First-principles data

r2SCAN+rVV10 predicts that a sheet of Ga3P3H2 (R3m) (2 layers) has a calculated E_g of 0.76 eV.
GGA-PBE predicts that the (100) surface plane of BiCuSeO (P4/nmm) (thickness t = 7.9 Å) has a calculated E_g of 0.49 eV. Experimentally, bulk BiCuSeO (ZrCuSiAs type, P4/nmm) has a band gap of 0.8 eV.
r²SCAN gives ordered CdS0.5Se0.5 (R-3m) a calculated E_g of 0.22 eV.
vdW-DF-cx gives a nanosheet of 2H-MoTe2 (layer count 1) a calculated E_g of 1.13 eV. As measured, MoTe2 (P63/mmc) has an optical gap of 1.1 eV (monolayer, direct).